Crystal	Symmetry	Case	Functional	Relative coherence contribution to the lattice thermal conductivity at room temperature (BTE, machine-learned potential) [%]	Γ_4ph/Γ_total of heat-carrying modes (300 K, BTE, ML potential) [%]	Λ50 at room temperature (phonon BTE, MLIP) [nm]	κ_lat (a axis, 300 K, MLIP-BTE) [W/mK]	κ_lat along the b axis at room temperature from the phonon Boltzmann equation with a machine-learned potential [W/mK]	c-axis phonon thermal conductivity κph at room temperature (Boltzmann transport equation, MLFF) [W/mK]
Be2SiO4 (beryllium silicate)	Pmn21, orthorhombic	temperature: 300	Boltzmann equation in PET-MAD, on a structure that the potential relaxed and DFT didn't	0.37	2.0	144.8	61.04	79.06	95.15
La3Th9Sb13Te3	R3, rhombohedral	temperature: 300	Boltzmann equation in PET-MAD, on a structure that the potential relaxed and DFT didn't	11.59	4.2	28.2	1.25	1.25	1.40